Within LDA, BaLa2Se6Sr (space group Cm, no. 8) is found to have a calculated band gap of 2.21 eV.

Ir3Pt3V2 (space group P-6m2, no. 187) was studied in PBEsol, where its calculated band gap equals 0.00 eV.

Cd2MgS3SeZn (space group Cm, no. 8) was studied in LDA, where its calculated band gap equals 1.26 eV.

Cd2Se3Te2Zn3 (space group R3m, no. 160) (-0.5% biaxial strain parallel to (11-20)) was studied in HSE06, where its calculated band gap equals 0.93 eV.

ZnSe (space group Fm-3m) (+1% biaxial strain in the (001) plane) was studied in TPSS, where its calculated band gap equals 0.00 eV. Measurements on unstrained ZnSe (phase not stated) find a band gap of 2.82 eV (direct (Γ), extrapolated to 0 K).

Cs2F5NbO (space group I4mm, no. 107) was studied in HLE17, where its calculated band gap equals 4.61 eV.

Within PBEsol0, RbSrCaO6I (space group R3) (at 5 GPa) is found to have a calculated band gap of 5.91 eV.

IrNi5 (space group Cmmm, no. 65) (-0.75% biaxial strain parallel to (010)) was studied in r2SCAN, where its calculated band gap equals 0.00 eV.

Li2SiSrTe4 (space group I-42m, no. 121) (+0.8% biaxial strain parallel to (001)) was studied in HSE06, where its calculated band gap equals 1.31 eV.

MnPb4 (space group Im-3m) was studied in PBEsol+DMFT, where its calculated band gap equals 0.00 eV.

Within PBEsol, AgAlS2 (space group Pna21, no. 33) is found to have a calculated band gap of 1.98 eV. In the lab, AgAlS2 (chalcopyrite, I-42d) shows a band gap of 3.13 eV.

Within evGW0@r2SCAN, MgSc2SiO6 (space group R3) is found to have a calculated band gap of 7.88 eV.

CaScSe2 (space group P4/mmm, no. 123) was studied in HSE06, where its calculated band gap equals 0.00 eV.

AlB2Ga2N5 (space group R3m, no. 160) was studied in HSE06, where its calculated band gap equals 4.02 eV.

Lu3S8Y (space group P1, no. 1) was studied in rev-vdW-DF2, where its calculated band gap equals 1.82 eV.

Within MS-PBEl, Ba3SrGa4Si4 (space group P-6m2) (-1.5% uniaxial strain along [0001]) is found to have a calculated band gap of 0.00 eV.

Mg2CdZn3O6 (space group P3m1) (+1.6% biaxial strain in the (10-10) plane) was studied in DD-r2SCANH, where its calculated band gap equals 3.78 eV.

Ag4Au3Bi4Cu (space group I-42m, no. 121) (with the lattice vectors of Ag4CuAu3Sb4) was studied in HSE06, where its calculated band gap equals 0.00 eV.

Within HSE06, Ag2CaLa (space group Fm-3m, no. 225) is found to have a calculated band gap of 0.00 eV.

ordered AlAs0.5Sb0.5 (space group P3m1, no. 156) (0.5 GPa) was studied in M06-2X, where its calculated band gap equals 3.00 eV.

Ba2CaO4Zn (space group Cmmm, no. 65) was studied in evGW@r2SCAN, where its calculated band gap equals 2.91 eV.

Within HSE06, AuCu2Mg (space group I4/mmm, no. 139) is found to have a calculated band gap of 0.00 eV.

Within rSCAN, BaSSe2 (space group P-421m, no. 113) (-2% [100] uniaxial strain) is found to have a calculated band gap of 1.19 eV.

Within SOGGA, HfZn3 (space group Pm-3m, no. 221) is found to have a calculated band gap of 0.00 eV.

Within HSE06+D3(BJ), AgAuS2 (space group C2/m, no. 12) (+1% [100] uniaxial strain) (remark: doubtful) is found to have a calculated band gap of 0.64 eV.

Within HSE06, LiNa2S3 (space group Cm, no. 8) is found to have a calculated band gap of 2.85 eV.

Within mBJ, AgPN2 (space group I-42d) (at 12 GPa) is found to have a calculated band gap of 3.11 eV.

B4MoSi (space group Immm, no. 71) (with the lattice vectors of MoAlB4) was studied in LDA, where its calculated band gap equals 0.00 eV.

V3Ir (space group Fm-3m) was studied in HSE06, where its calculated band gap equals 0.00 eV. Experiment gives V3Ir (A15, Pm-3n) a band gap of 0 eV (a metal, no gap).

Fe3Ge2Pb (space group P-6m2, no. 187) (with the lattice vectors of Fe3Sn2Pb) was studied in AM05, where its calculated band gap equals 0.00 eV.

Within r2SCAN, ordered Mg0.2Hg0.8O (space group I4/m, no. 87) is found to have a calculated band gap of 0.00 eV.

vacancy-ordered double perovskite Cl6Cs2Sn was studied in HSE06, where its calculated band gap equals 4.07 eV. Experimentally, it has a band gap of 3.9 eV (vacancy-ordered double perovskite).